| compound | symmetry | case | functional | remark | result |
|---|---|---|---|---|---|
| monoclinic benzene (C6H6) | P21/c, no. 14 | - | PBEsol+D3(BJ) | doubtful | hole mass (harmonic mean over directions) 2.781 m_e |
| cesium niobate | R3m, no. 160 | - | r2SCAN+D3(BJ)-ATM | doubtful | hole mass (harmonic mean over directions) 2.335 m_e |
| Ca2SnTe3 | P-3m1 | - | DFT (LDA) | - | hole mass (harmonic mean over directions) 0.277 m_e |
| p-chloranil (C6Cl4O2) | - | at a pressure of 4.5 GPa | DFT (LDA) | - | hole mass (harmonic mean over directions) 1.459 m_e |
| carbonyl sulfide | R3m, no. 160 | - | PBEsol+D3(BJ) | - | hole mass (harmonic mean over directions) 4.309 m_e |
| YCuTe2 | C2/m, no. 12 | - | DFT (LDA) | - | hole mass (harmonic mean over directions) 0.258 m_e |
| C2H7N3O2 | P-1, no. 2 | - | optB86b-vdW | - | hole mass (harmonic mean over directions) 3.615 m_e |
| KTlCdZrS4 | I222, no. 23 | - | DFT (r2SCAN) | doubtful | hole mass (harmonic mean over directions) 0.925 m_e |
| LaH2Br | R-3m, no. 166 | - | rev-vdW-DF2 | doubtful: two programs disagree under rev-vdW-DF2 | hole mass (harmonic mean over directions) 0.605 m_e |
| NaInHfF6 | P312, no. 149 | under biaxial strain of +3% in the (10-10) plane | hybrid DFT (HSE06) | doubtful | hole mass (harmonic mean over directions) 2.042 m_e |
| FeC4O4 | Ibam, no. 72 | under uniaxial strain of +2% in the [100] direction, other dimensions fixed | r2SCAN+rVV10 | - | hole mass (harmonic mean over directions) 2.795 m_e; energy relative to the unstrained cell 0.030 meV/atom; uniaxial stress, positive in tension 0.460 GPa |
| C6H10N4O | P-1, no. 2 | at a pressure of 0.5 GPa | vdW-DF3-opt2 | doubtful | hole mass (harmonic mean over directions) 5.421 m_e |
| Ba2SrCl6 | P-62m, no. 189 | in the Ba2SrBr6 lattice | DFT (r2SCAN) | - | hole mass (harmonic mean over directions) 1.643 m_e; elastic constant C11 15.65 GPa; elastic constant C12 27.80 GPa; elastic constant C13 9.38 GPa; elastic constant C33 29.42 GPa |
| KTl2TaSe4 | I-42m, no. 121 | - | DFT (PBEsol) | - | hole mass (harmonic mean over directions) 0.508 m_e; shear modulus (Hill average) 5.59 GPa; Young's modulus (Hill average) 15.43 GPa; elastic constant C11 53.67 GPa; elastic constant C12 9.84 GPa |
| Sn3N4 | Pnma | - | DFT (PBEsol) | doubtful | hole mass (harmonic mean over directions) 0.913 m_e |
| inverse spinel Mg2TiO4 | Imma | +1.5% biaxial strain in the (001) plane | DFT (PBEsol) | doubtful | hole mass (harmonic mean over directions) 2.691 m_e |
| SiO2 | P212121 | -1% biaxial strain in the (010) plane | DFT (r2SCAN) | - | hole mass (harmonic mean over directions) 1.919 m_e |
| Cd2GeSiN4 | I-42m, no. 121 | under biaxial strain of +3% in the (001) plane | mBJ | - | hole mass (harmonic mean over directions) 2.109 m_e |
| SeOH2 | Pca21, no. 29 | at a pressure of 4.5 GPa | rev-vdW-DF2 | doubtful | hole mass (harmonic mean over directions) 1.337 m_e |
| Ga3Se2S | P3m1, no. 156 | under biaxial strain of +1.5% in the (0001) plane | PBEsol+D3(BJ) | - | hole mass (harmonic mean over directions) 0.169 m_e; energy relative to the unstrained cell 3.532 meV/atom; mean in-plane stress, positive in tension 1.780 GPa |
| 1T-platinum disulfide | - | +6.75% shear deformation between [11-20] and [0001] | TASK | doubtful | hole mass (harmonic mean over directions) 0.513 m_e |
| Ag2B2S3Se | P1, no. 1 | ordered, space group P1, 42% unlike pairs | DFT (PBEsol) | doubtful | hole mass (harmonic mean over directions) 0.788 m_e |
| Al4BP5 | R3m, no. 160 | - | r2SCAN+SOC | - | hole mass (harmonic mean over directions) 0.374 m_e |
| Mg2PbZnS4 | P3m1, no. 156 | in the Mg2HgZnS4 lattice | SCAN+rVV10 | doubtful | hole mass (harmonic mean over directions) 1.308 m_e |